{"formula": "Ru(0001), with a quarter layer of O in hcp hollows (2×2)", "case": "etch step *Ru + *OH + HBr(g) → *Ru-Br + H2O(g) (HBr turning OH into H2O; once the site has reacted with 1 HBr), 1.01 nm² cell", "xc": "r2SCAN+rVV10", "remark": "the reference surface relaxed to a lower form; the saddle covers only a later part of the step; the saddle may be that of another motion", "interatomic Ru-Br distance in the activated complex (bond made by the reaction) [angstrom]": 3.80, "interatomic O-H distance in the activated complex (bond made by the reaction) [angstrom]": 0.98, "Br-H separation at the saddle point (bond broken in the reaction) [angstrom]": 2.22, "O–Ru separation at the saddle point (shortest of 3 bonds broken in the reaction) [angstrom]": 2.18, "length of the longest of 3 scissile O-Ru bonds in the transition-state geometry [angstrom]": 3.41, "ω_imag at the TS, lower bound on its absolute value [1/cm]": 33}